DFT results

MACE-MPA-0 (machine-learned potential) predicts that MgCd$_2$Te$_3$ (Cmc2$_1$, #36) (uniaxial [001] strain of -1.5%) has a volume of 36 Å³/atom.